Calculated properties

- Ga₂InAu₂ (P6₃/mmc): r²SCAN real dielectric function ε1(633 nm) -6.9, optical dielectric constant (imaginary part, 633 nm) 34
- Ga₂Ag₂Mg (I4/mmm): r²SCAN real dielectric function ε1(633 nm) -19, optical dielectric constant (imaginary part, 633 nm) 19
- V2W3Mo2 (C2/m): r²SCAN real dielectric function ε1(633 nm) -0.73, optical dielectric constant (imaginary part, 633 nm) 26
- Co₂FeLa (R3̄m): r²SCAN real dielectric function ε1(633 nm) -0.24, optical dielectric constant (imaginary part, 633 nm) 22
- NiCu6Ga (I4/mmm): r²SCAN real dielectric function ε1(633 nm) -13, optical dielectric constant (imaginary part, 633 nm) 14
- Sn₃In₄AgBa₂ (P4̄m2): r²SCAN real dielectric function ε1(633 nm) -0.23, optical dielectric constant (imaginary part, 633 nm) 21
- BiPr₂ (I4/mmm): r2SCAN+rVV10 real dielectric function ε1(633 nm) 7.4, optical dielectric constant (imaginary part, 633 nm) 12
- GaVPt₂ (P4/mmm): r²SCAN real dielectric function ε1(633 nm) 7.7, optical dielectric constant (imaginary part, 633 nm) 23